First-principles data

## NbC2H6SeCl5 (space group Cmc2_1, #36)
r²SCAN+rVV10 results
volumetric mass density: 2.48 g/cm³

## BaYBSe4 (space group P21/m)
r²SCAN+rVV10 results
volumetric mass density: 5.26 g/cm³